Simulation summary

At the ωB97M-V on a saddle from the learned potential OrbMol-v2 level, the gas-phase ligand exchange VOCl3 + Al(N(CH3)2)3 → VO(N(CH3)2)Cl2 + Al(N(CH3)2)2Cl (remark: not checked against measurements; DFT didn't confirm this saddle) shows an electronic energy of the transition state for step 2 of 2 on the singlet pathway relative to the separated reactants of -123.8 kJ/mol.

At the r2SCAN-D4 on a saddle from the learned potential OrbMol-v2 level, the metathesis reaction TiF4 + Ga(CH3)3 → Ti(CH3)F3 + Ga(CH3)2F in the gas phase (remark: not checked against measurements; DFT didn't confirm this saddle) shows an electronic energy of the transition state for step 2 of 2 on the singlet pathway relative to the separated reactants of -2.8 kJ/mol.

At the ωB97M-V on a saddle from the learned potential OrbMol-v2 level, the gas-phase oxidative addition Rh(C2H4)Cp + Cl2 → Rh(C2H4)CpCl2 (remark: not checked against measurements; DFT didn't confirm this saddle) shows an electronic energy of the singlet transition state relative to the separated reactants of -126.2 kJ/mol.